{"formula": "regular Ge-O bond near the interface of GeO₂ on Ge(001)", "case": "1.4 Å into the amorphous GeO2 from interface 1, total charge 0, reaction: among the atoms of Ge-O + H2O, a step that breaks Ge-O and O-H and forms Ge-O and O-H", "xc": "RPBE", "remark": "one path at one site in one model; not checked against measurements", "energy of the initial state with respect to the neutral site plus free H₂O [eV]": 0.34, "energy of the final state with respect to the neutral site plus free H₂O [eV]": 0.80}